Compound  Symmetry  System  Functional  Calculated E_gap [eV]  expt.
Ba4O3F2  C2/m, No. 12  -  PBEsol+D3  2.80  -
InGa3As3Sb  Pm  -  HSE  0.18  -
SrMg2Zr2O7  Imm2, No. 44  -  DD-RSH-CAM  6.34  -
Ag2ScF5  Immm, No. 71  P = 1.5 GPa  r²SCAN  2.00  -
GeSe  R-3m, No. 166  -  HSE  0.26  GeSe (orthorhombic, Pnma): band gap = 1.16 eV
Ru2Ag  P-6m2  -  rSCAN  0.00  -
SrPdZn4  F-43m, No. 216  cell parameters taken from SrPdAu4  HSE  0.00  -
In5P2As2Sb  Cm  +1.6% uniaxial strain along [100], other dimensions held  HISS+SOC  0.66  -